DFT results

[DFT-r2SCAN] monoclinic Pd₄Si₃Ge [Pm]: density of states within about 0.4 eV of the Fermi level = 0.248 states/eV per atom